Computed values

| compound | symmetry | system | method | remark | result |
|---|---|---|---|---|---|
| HfRuIrGa | F-43m | (1 1 1) face, outermost layer Ru, subsurface Hf and, on the other side, outermost layer Ga, subsurface Ir | r2SCAN | - | mean surface energy 2.86 J/m²; mean tensile surface stress averaged over directions 1.3 N/m |
| beta-gallium mononitride | - | oxygen atom occupying a nitrogen lattice site, at the chemical potential limit most favorable to the defect | r2SCAN with HSE06 band edges | - | formation energy with Fermi level at valence band top (charge +1) -1.85 eV; formation energy with Fermi level at valence band top (charge 0) 1.12 eV |
| Zn0.733Cr0.267Te | F-43m | configurationally random alloy | r2SCAN+rVV10 | - | volume 28.5 Å³ per atom |
| CaSc2O4 (calcium scandium oxide) | Fd-3m | cobalt atom occupying a scandium lattice site, at the chemical potential limit most favorable to the defect | r2SCAN with HSE06 band edges | further charges may be stable | formation energy with Fermi level in mid gap 1.28 eV |
| ordered Hf0.5Zr0.5O2 | Pc | lanthanum–tungsten complex (La_Hf–W_Hf), ordered arrangement of the alloy atoms | r2SCAN | - | binding energy (positive if they attract) (La_Hf(0) + W_Hf(+2) → La_Hf–W_Hf(+2)) 0.22 eV; binding energy (positive if they attract) (La_Hf(-1) + W_Hf(+2) → La_Hf–W_Hf(+1)) 0.48 eV; binding energy (positive if they attract) (La_Hf(-1) + W_Hf(+1) → La_Hf–W_Hf(0)) 0.32 eV; binding energy (positive if they attract) (La_Hf(-1) + W_Hf(0) → La_Hf–W_Hf(-1)) 0.06 eV; binding energy (positive if they attract) (La_Hf(-1) + W_Hf(-1) → La_Hf–W_Hf(-2)) 0.02 eV |
| rutile tin(IV) oxide | - | oxygen vacancy diffusion, 2+ charge state | r2SCAN | not checked against measurements | migration barrier (one hop, over the second shortest distance, 2.92 Å) 1.37 eV |
| La3YO6 | R-3 | lanthanum vacancy | r2SCAN with HSE06 band edges | - | unpaired electrons (charge +1) 0.00; unpaired electrons (charge -2) 1; unpaired electrons (charge -3) 0.00 |
| TiRe | Pm-3m | isolated Si impurity | r2SCAN | it replaces Re | heat of solution at saturation 0.09 eV; change of volume -0.2 Å³ per solute atom |
| laurionite-type barium hydroxide iodide | - | nitrogen atom occupying an oxygen lattice site | r2SCAN+rVV10 with HSE06 band edges | - | transition level above valence band (+2/+1) 0.56 eV; transition level below conduction band (+2/+1) 4.72 eV; transition level above valence band (+1/0) 1.59 eV; transition level below conduction band (+1/0) 3.68 eV; transition level above valence band (0/-1) 2.72 eV; transition level below conduction band (0/-1) 2.55 eV |
| T-YTaO4 | I41/a | Zr on Y's site | r2SCAN with HSE06 band edges | - | transition level above valence band (+1/0) 5.20 eV; transition level below conduction band (+1/0) 0.85 eV |
| NiMnF6 | R-3 | (0001) face, outermost layer a half layer of Ni, subsurface 3 F | r2SCAN+U | - | surface energy 0.61 J/m² |
| C14 Laves phase TiFe2 | - | isolated Mn impurity | r2SCAN | it replaces Ti | heat of solution at saturation -0.20 eV; change of volume -0.9 Å³ per solute atom; solute moment 3.7 μB |
| brannerite-type ZnV2O6 | C2/m | (201) surface, ending in O over O, from the bulk band edges | HSE06 | - | electron affinity 5.67 eV |
| YNi4Si | Cmmm | (010) surface, ending in Ni over 2 Ni | r2SCAN | - | work function 4.87 eV |
| PbSnTe2 | P4/mmm | lead vacancy, at the chemical potential limit most favorable to the defect | r2SCAN+rVV10 with HSE06 band edges | Its formation energy is below zero at every Fermi level, so either the crystal takes up this defect in bulk, or a competing phase that would limit it isn't listed | formation energy with Fermi level in mid gap -0.80 eV |
| ordered Sc0.125Ga0.875N | Cm | (0 0 1) face, outermost layer Ga2N2, subsurface Ga2N2 and Ga2N2, from the bulk band edges | r2SCAN | - | ionization energy 6.32 eV |
| Cu2ZnSiS4 (CZSiS) | Pc | aluminum atom occupying a zinc lattice site, at the chemical potential limit most favorable to the defect | r2SCAN with HSE06 band edges | further charges may be stable | formation energy with Fermi level at valence band top (charge +1) -0.64 eV; formation energy with Fermi level at valence band top (charge -1) 4.25 eV; formation energy with Fermi level at valence band top (charge -3) 11.11 eV |
| SnWO4 | P213 | (100) surface, ending in O over O | r2SCAN | - | filled surface states above valence top 0.20 eV; empty surface states below conduction bottom 0.27 eV; tensile surface stress averaged over directions -0.3 N/m |
| Ba2MoO5 | P1 | (01-1) surface, ending in O (out of BaO) over O, MoO, Ba (out of BaO) and O, from the bulk band edges | HSE06 | - | ionization energy 5.89 eV |
| AgSn2TeS3 | R-3m | (01-15) face, outermost layer a half layer of Sn, subsurface 2 S | r2SCAN+rVV10 | - | surface energy 0.47 J/m² |
| NiAs-type MgTe | P63/mmc | Sb on Te's site | r2SCAN+rVV10 with HSE06 band edges | - | transition level above valence band (+2/+1) 0.07 eV; transition level below conduction band (+2/+1) 1.44 eV; transition level above valence band (0/-1) 0.54 eV; transition level below conduction band (0/-1) 0.97 eV |
| BaSrHfSnO6 | F-43m | (1 1 0) face, outermost layer a half layer of O, subsurface BaSrHfSnO2 | r2SCAN | - | filled surface states above valence top 0.45 eV; empty surface states below conduction bottom 1.41 eV; tensile surface stress averaged over directions 0.9 N/m |
| TbRuB2 | Pnma | (0 0 1) face, outermost layer Ru, subsurface Tb | r2SCAN | - | surface energy 2.46 J/m² |
| Na6(PO4)2·H2O | C2/c | (1 0 1) face, outermost layer NaO, subsurface Na, from the bulk band edges | r2SCAN | - | ionization energy 5.86 eV |
| Ba2Hf3O8 | C2/m | (31-1) surface, ending in O over O and Hf | r2SCAN | - | surface energy 0.73 J/m² |
| BiPS4 (bismuth tetrathiophosphate) | Ibca | fluorine atom occupying a sulfur lattice site, on the 16f position with (x, y, z) = (0.1, 0.11, 0.5) | DD-RSH-CAM | further charges may be stable | transition level above valence band (+1/-1) 2.44 eV; transition level below conduction band (+1/-1) 0.08 eV |
| rock salt lead sulphide | - | lanthanum atom occupying a lead lattice site | r2SCAN+rVV10 with HSE06 band edges | further charges may be stable | transition level above valence band (+1/0) 0.80 eV; transition level below conduction band (+1/0) 0.00 eV |
| 4H-SiC | P63mc | interstitial Pd, in the growth that favours it most | r2SCAN with HSE06 band edges | further charges may be stable | formation energy with Fermi level in mid gap 8.65 eV |
| SrNi2Si | Pmmn | (011) surface, ending in Sr over Ni | r2SCAN | - | tensile surface stress averaged over directions 1.4 N/m |
| Y6In2N | Fm-3m | (1 1 1) face, outermost layer Y3In, subsurface N | r2SCAN | - | work function 3.58 eV |
| ZnTe | F-43m | N on Te's site next to interstitial H | r2SCAN | - | binding energy (positive if they attract) (N_Te(-1) + H_i(+1) → N_Te–H_i(0)) 2.17 eV |
| rutile hafnium dioxide | - | self-trapped hole polaron | r2SCAN | - | trapping energy 0.31 eV; level above valence band 1.48 eV; distortion energy 1.17 eV; hopping barrier 0.18 eV |